{"compound": "Ta2WVC2", "space_group": "Pm", "method": "LAK", "density of electronic states g(E) within roughly 0.2 eV on either side of the Fermi level [states/eV per atom]": 0.415}
{"compound": "IrRhIn2 intermetallic", "space_group": "P4/mmm", "method": "r²SCAN", "density of electronic states g(E) within roughly 0.2 eV on either side of the Fermi level [states/eV per atom]": 0.408, "Fermi velocity averaged over the Fermi surface [10⁵ m/s]": 5.096, "polarization-averaged intraband plasma energy [eV]": 4.996, "unscreened plasma energy in the basal plane [eV]": 5.122, "c-axis Drude plasma frequency [eV]": 4.734, "mean ρ0 × λ over crystal directions [10⁻¹⁶ Ω m²]": 14.57}
{"compound": "vanadium phosphide (VP2)", "space_group": "C2/m", "method": "LDA", "density of electronic states g(E) within roughly 0.2 eV on either side of the Fermi level [states/eV per atom]": 0.167}
{"compound": "tungsten phosphide (WP2)", "space_group": "Cmc21", "system": "-1% biaxial strain in the (100) plane", "method": "HSE06", "density of electronic states g(E) within roughly 0.2 eV on either side of the Fermi level [states/eV per atom]": 0.144, "E_strained − E_unstrained [meV atom⁻¹]": 4.435, "average in-plane normal stress (+ tensile, − compressive) [GPa]": -4.933}